Simulation summary

Compound; Symmetry; Theory; Result; expt.
defect chalcopyrite manganese gallium sulfide; -; r2SCAN+rVV10; "density ρ 3.57 g/cc; ΔE vs. competing phases -16 meV atom⁻¹; crystal binding energy relative to isolated atoms 4.04 eV per atom"; MnGa2S4 (α, C2/c): density 3.6 g/cm³ (X-ray density)
Cu2CdSiSe3S; Cm; r2SCAN; "density ρ 5.18 g/cc; ΔE vs. competing phases 7 meV atom⁻¹; crystal binding energy relative to isolated atoms 3.52 eV per atom"; -
Y2ScTe4; C2/m; PBEsol; "density ρ 5.72 g/cc; ΔE vs. competing phases 28 meV atom⁻¹; electronic DOS g(EF) 0.47 per eV per atom"; -
CrCo2B4; Immm; r2SCAN; "density ρ 6.68 g/cc; ΔE vs. competing phases 4 meV atom⁻¹; crystal binding energy relative to isolated atoms 5.67 eV per atom; electronic DOS g(EF) 0.24 per eV per atom"; -
Ba2ZnAs2; Ibam; r2SCAN+rVV10; "density ρ 5.39 g/cc; ΔE vs. competing phases -57 meV atom⁻¹; crystal binding energy relative to isolated atoms 3.62 eV per atom"; -
K6ZnSe4; P6_3mc; r2SCAN; "density ρ 2.89 g/cc; ΔE vs. competing phases -15 meV atom⁻¹; crystal binding energy relative to isolated atoms 2.81 eV per atom"; -
Rb2Te2; Pbam; vdW-DF-cx; "density ρ 4.65 g/cc; ΔE vs. competing phases -9 meV atom⁻¹"; -
Sb2SeCl; R-3m; r2SCAN+rVV10; "density ρ 4.96 g/cc; ΔE vs. competing phases 59 meV atom⁻¹; crystal binding energy relative to isolated atoms 2.84 eV per atom; electronic DOS g(EF) 0.04 per eV per atom"; -
LaIrAs; I41md; PBEsol; "density ρ 10.43 g/cc; ΔE vs. competing phases 18 meV atom⁻¹; electronic DOS g(EF) 0.56 per eV per atom"; -
Cu2MgSiSe3S; Cm; r2SCAN+rVV10; "density ρ 4.48 g/cc; ΔE vs. competing phases 26 meV atom⁻¹; crystal binding energy relative to isolated atoms 3.94 eV per atom"; -
Ni3Fe2(SeO3)6·2H2O; P-1; r2SCAN+U; "density ρ 4.23 g/cc; ΔE vs. competing phases -7 meV atom⁻¹"; -
Cu2ScO4; C2/c; r2SCAN+U; "density ρ 5.66 g/cc; ΔE vs. competing phases 33 meV atom⁻¹"; -
Pd5Se; C2/m; r2SCAN; "density ρ 11.00 g/cc; ΔE vs. competing phases 48 meV atom⁻¹; crystal binding energy relative to isolated atoms 3.93 eV per atom; electronic DOS g(EF) 0.80 per eV per atom"; -
ilmenite sodium metaniobate; -; optB86b-vdW; "density ρ 4.23 g/cc; ΔE vs. competing phases -46 meV atom⁻¹"; NaNbO3 (natroniobite): density 4.4 g/cm³ (natural mineral)
Pt4Ag7; Cm; PBEsol; "density ρ 14.57 g/cc; ΔE vs. competing phases 42 meV atom⁻¹; electronic DOS g(EF) 0.44 per eV per atom"; -
SmZnSb2; C222_1; r2SCAN; "density ρ 7.31 g/cc; ΔE vs. competing phases 113 meV atom⁻¹; electronic DOS g(EF) 0.29 per eV per atom"; -
PbO2 (plumbic oxide); Pnma; r2SCAN; "density ρ 9.93 g/cc; ΔE vs. competing phases 65 meV atom⁻¹; crystal binding energy relative to isolated atoms 3.73 eV per atom; electronic DOS g(EF) 0.02 per eV per atom"; "PbO2 (P42/mnm): cohesive energy 232 kcal/mol; PbO2 (tetragonal, P42/mnm): density 9375 kg/m³ (293 K)"
TiMoB; Cmcm; r2SCAN; "density ρ 7.04 g/cc; ΔE vs. competing phases 3 meV atom⁻¹; crystal binding energy relative to isolated atoms 6.12 eV per atom; electronic DOS g(EF) 0.47 per eV per atom"; -
Mg3Ni2Ga; Fd-3m; r2SCAN; "density ρ 4.65 g/cc; ΔE vs. competing phases -38 meV atom⁻¹; crystal binding energy relative to isolated atoms 3.18 eV per atom; electronic DOS g(EF) 0.42 per eV per atom"; -
BaCuCl3; P2_1/c; r2SCAN+rVV10; "density ρ 4.00 g/cc; ΔE vs. competing phases 28 meV atom⁻¹; crystal binding energy relative to isolated atoms 4.10 eV per atom"; -
Zn2TiO4 (dizinc titanate); P4_322; r2SCAN; "density ρ 5.33 g/cc; ΔE vs. competing phases 12 meV atom⁻¹; crystal binding energy relative to isolated atoms 5.05 eV per atom"; Zn2TiO4 (spinel, Fd-3m): density 5.32 g/cm³ (X-ray density)
Zn3Ni3Sb4O16; P21/c; r2SCAN+U; "density ρ 6.26 g/cc; ΔE vs. competing phases 143 meV atom⁻¹"; -
ZrRh6Ge4; P-6m2; r2SCAN; "density ρ 10.02 g/cc; ΔE vs. competing phases 9 meV atom⁻¹; crystal binding energy relative to isolated atoms 5.57 eV per atom; electronic DOS g(EF) 0.37 per eV per atom"; -
Sc4Sb3Te; Cmmm; r2SCAN; "density ρ 5.49 g/cc; ΔE vs. competing phases 8 meV atom⁻¹; crystal binding energy relative to isolated atoms 4.45 eV per atom; electronic DOS g(EF) 0.29 per eV per atom"; -
Li2Sr3Nb4O13; I4/mmm; r2SCAN; "density ρ 5.21 g/cc; ΔE vs. competing phases 16 meV atom⁻¹; crystal binding energy relative to isolated atoms 6.25 eV per atom; electronic DOS g(EF) 0.16 per eV per atom"; -
Y2ON; R-3m; r2SCAN; "density ρ 6.08 g/cc; ΔE vs. competing phases 27 meV atom⁻¹; crystal binding energy relative to isolated atoms 6.56 eV per atom; electronic DOS g(EF) 0.25 per eV per atom"; -
Ga3SiCN3; Pm; r2SCAN; "density ρ 5.48 g/cc; ΔE vs. competing phases 52 meV atom⁻¹; crystal binding energy relative to isolated atoms 4.99 eV per atom"; -
BaPd2Sn; Pmmn; r2SCAN+rVV10; "density ρ 7.64 g/cc; ΔE vs. competing phases -18 meV atom⁻¹; crystal binding energy relative to isolated atoms 4.37 eV per atom; electronic DOS g(EF) 0.63 per eV per atom"; -
AuAsS; P2_1/m; r2SCAN+rVV10; "density ρ 7.53 g/cc; ΔE vs. competing phases 90 meV atom⁻¹; crystal binding energy relative to isolated atoms 3.34 eV per atom"; -
LaRh6SiAs3; P-6m2; r2SCAN; "density ρ 9.78 g/cc; ΔE vs. competing phases -22 meV atom⁻¹; crystal binding energy relative to isolated atoms 5.39 eV per atom; electronic DOS g(EF) 0.48 per eV per atom"; -
SbS; P21/c; vdW-DF-cx; "density ρ 4.60 g/cc; ΔE vs. competing phases 153 meV atom⁻¹; electronic DOS g(EF) 0.04 per eV per atom"; -
BaSrZr2O6; I4mm; r2SCAN+rVV10; "density ρ 5.78 g/cc; ΔE vs. competing phases 30 meV atom⁻¹; crystal binding energy relative to isolated atoms 6.95 eV per atom"; -